DFT results

| Formula | Symmetry | Method | N(E_F) [per eV per atom] |
|---|---|---|---|
| Pd9PtCu2 | No. 123 | r²SCAN | 1.33 |
| Ni5Pt2 | No. 15 | r²SCAN | 1.03 |
| Sr3Rh3As2 | No. 62 | r²SCAN | 0.36 |
| CrUOSe2 | No. 12 | r²SCAN | 0.63 |
| Ba5Sr24 | No. 160 | r²SCAN | 0.91 |
| Y3Pd2Ga9 | No. 71 | r²SCAN | 0.19 |
| CaMgAu2Al | No. 119 | r²SCAN | 0.49 |
| Sr2Pd3Ga5 | No. 72 | r²SCAN | 0.36 |
| 9R Na | No. 166 | r²SCAN | 0.45 |
| Sc6Mg5Ag | No. 65 | r²SCAN | 0.91 |
| BaSr7Cu3Co5O24 | Cm | r²SCAN+U | 0.46 |
| Ca2Pt4Al3Sn | No. 115 | r²SCAN | 0.45 |
| YMgCo4 | F-43m | r²SCAN | 1.08 |
| Cu3WTe4 | No. 215 | r²SCAN+rVV10 | 0.54 |
| La3Cu2Ag | No. 123 | r²SCAN | 0.74 |
| Y3AuSn3 | No. 12 | r²SCAN | 0.44 |
| ZrTiSb | I4/mmm | r²SCAN | 0.43 |
| LaIrAl3 | No. 107 | r²SCAN | 0.56 |
| TmNiGe3 | No. 65 | r²SCAN | 0.24 |
| ordered Hf1.5Zr0.5Ni | No. 42 | r²SCAN | 0.74 |
| ordered Au2In0.5Al0.5 | No. 12 | r²SCAN | 0.27 |
| Ni3FeSe4 | No. 215 | r²SCAN | 0.53 |
| Ti4RuIr3 | No. 69 | r²SCAN | 0.85 |
| NdCu4Ag | No. 216 | r²SCAN | 0.43 |